[r²SCAN] Mn2CoIrPt4 [P4/mmm], 2 + 2 superlattice (remark: not the ground state; doubtful): orbital moment m_orb of the most strongly magnetic element = 0.037 μB